DFT results

PBE run on AlGa2InO6 (R3), neutral missing indium atom, cell size N_atoms = 40 finished: cell spin magnetic moment = 3 μB, maximum spin magnetic moment on a single atom = 0.508 μB
PBEsol run on K2TaNbO6 (C2), N substituting for O (site 1 of 5), 1 in 18 finished: cell spin magnetic moment = 1 μB, maximum spin magnetic moment on a single atom = 0.455 μB
r2SCAN run on Li2MgMn3O8 (R-3m), iron replacing manganese, 1/6 substitution finished: cell spin magnetic moment = 19 μB, maximum spin magnetic moment on a single atom = 3.168 μB
RPBE run on Ge2HfO8Ti (Cmmm), tantalum replacing germanium, 1/4 substitution (remark: doubtful) finished: cell spin magnetic moment = 0.333 μB, maximum spin magnetic moment on a single atom = 0.117 μB
PBE run on Pb2TiSnO6 (P4mm), Bi substituting for Sn, 1 in 4 finished: cell spin magnetic moment = 0.995 μB, maximum spin magnetic moment on a single atom = 0.241 μB
PBE run on GaSc3O6 (R-3), neutral Sc vacancy (site 1 of 2), 40-atom cell finished: cell spin magnetic moment = 3 μB, maximum spin magnetic moment on a single atom = 0.250 μB
RPBE run on willemite-II Si3N4 (I-43d), neutral N vacancy, 28-atom cell finished: cell spin magnetic moment = 1 μB, maximum spin magnetic moment on a single atom = 0.102 μB
r2SCAN run on LiYS2 (R-3m), Ti substituting for Y, 25% Ti finished: cell spin magnetic moment = 1 μB, maximum spin magnetic moment on a single atom = 0.756 μB
PBEsol run on ordered Ga0.5Al1.5O3 (R3), cadmium replacing gallium, 1/4 substitution finished: cell spin magnetic moment = 0.999 μB, maximum spin magnetic moment on a single atom = 0.102 μB
PBE+D3(BJ) run on SSeSn (P3m1), niobium replacing tin (site 2 of 2), dopant: Nb, 12.5% (remark: doubtful: the moment doesn't fit the electron count, so bands are partly filled on this k-mesh) finished: cell spin magnetic moment = 0.556 μB, maximum spin magnetic moment on a single atom = 0.181 μB
r2SCAN run on Gd2O3 (Ia-3), neutral Li interstitial, 40-atom cell (remark: doubtful) finished: cell spin magnetic moment = 112 μB, maximum spin magnetic moment on a single atom = 6.865 μB
r2SCAN run on GeSi3O8 (P2/m), neutral Si vacancy (site 1 of 2), 48-atom cell finished: cell spin magnetic moment = 3.958 μB, maximum spin magnetic moment on a single atom = 0.484 μB